Computed values

AgTa(PO4)2 (C2/m); r2SCAN shifted to the HSE06 gap; real part of the refractive index for E ∥ b at 589 nm: 1.74; n(589 nm) at 39° from c: 1.76; 589 nm refractive index along an indicatrix axis inclined at 30° to a: 1.77
CaSn2F6 (P-1); r2SCAN+rVV10 shifted to the HSE06 gap; n(589 nm) at 15° from c: 1.78; real part of the refractive index at 589 nm with the electric field 45° off the b axis: 1.82; 589 nm refractive index along an indicatrix axis inclined at 41° to a: 1.86